First-principles data

Within r²SCAN+rVV10, a w-Al0.67Sc0.33N(0001) capacitor (Al(111) electrodes, shorted, V = 0) (16 cation planes thick, ordered alloy with zigzag chains of the rarer cation, fcc Al strained to fit the film, abrupt single-domain model, at the interface that the polarization points toward) (remark: not checked against measurements; an electrode reconstructed) is found to have an areal density of contacts from the film's Al to the electrode's Al of 3.6 per nm², a shortest length of contacts from the film's Al to the electrode's Al of 2.73 Å, a mean length of contacts from the film's Al to the electrode's Al of 2.73 Å, an areal density of contacts from the film's Sc to the electrode's Al of 10.9 per nm², a shortest length of contacts from the film's Sc to the electrode's Al of 3.05 Å and a mean length of contacts from the film's Sc to the electrode's Al of 3.13 Å.